Q: What does PBEsol give for FeRh₄ZnSn₂ [P4/mmm]?
A: The magnetic moment per atom is 0.5 μ_B/atom.

Task: estimate the PBEsol result for Sc3Ir2Co [P-3m1].
Answer: enthalpy of formation -0.8 eV per atom

Q: What does PBEsol give for CuIn₃(010) [P2₁/m] (7.9 Å thick)?
A: The theoretical bandgap energy is 0.0 eV.

Task: estimate the r2SCAN result for RhPS [P2₁3].
Answer: enthalpy of formation -0.9 eV per atom